Computed values

triclinic Bi3B7O12 [P-1, no. 2]; r2SCAN shifted to the HSE06 gap + spin-orbit coupling; refractive index at 589 nm (at 43° from b) 1.49; refractive index at 589 nm (at 36° from a) 2.03; refractive index at 589 nm (at 47° from b) 2.70
MgIr2Zn3 [Cmmm]; r2SCAN; reflectance (450 nm) 45 %; reflectance (550 nm) 56 %; reflectance (633 nm) 55 %; reflectance (650 nm) 56 %